Calculated properties

| crystal | theory | remark | reaction energy with each species adsorbed separately [eV] |
|---|---|---|---|
| bond scission of adsorbed Ti(CH₃)₂Cl₂ that gives Ti(CH₃)Cl₂* and CH₃* on the Al-terminated (110) surface of Al₃Ti | rev-vdW-DF2 | this method puts whole depositions too far uphill | 0.32 |